Computed values

With HSE06, we obtain for interstitial O near the interface of SiO2 on the polar faces of 4H-SiC (4.6 Å into the 4H-SiC from interface 1, the Si face, (0001), of 4H-SiC against SiO2, bonded to 1 C + 1 Si at charge 0, bonded to 3 Si at charge -2) (remark: one site in one model; one charge is only metastable; a charge may be bound only by the small cell; this method missed its lab check) a transition level above valence band of 4H-SiC (0/-1) of 3.47 eV, a transition level below conduction band of 4H-SiC (0/-1) of -0.34 eV, a transition level above valence band of amorphous SiO2 (0/-1) of 5.58 eV and a transition level below conduction band of amorphous SiO2 (0/-1) of 1.89 eV.